Simulation summary

crystal	case	method	remark	electron energy at the ionization cross section maximum [eV]
gaseous SnH3Et	name: ethyltrihydridotin	binary-encounter-Bethe (BEB) theory on G0W0 levels//ωB97X-D3(BJ)	not checked against measurements	64
gaseous MgCl(NiPr2)	name: chloro(diisopropylamido)magnesium	binary-encounter-Bethe (BEB) theory on G0W0 levels//ωB97X-D3(BJ)	not checked against measurements	70
gaseous SiCl3(NH2)	name: aminotrichlorosilane	binary-encounter-Bethe (BEB) theory on G0W0 levels//ωB97X-D3(BJ)	not checked against measurements	70
gaseous MgMe(OH)	name: hydroxo(methyl)magnesium	binary-encounter-Bethe (BEB) theory on G0W0 levels//ωB97X-D3(BJ)	not checked against measurements	69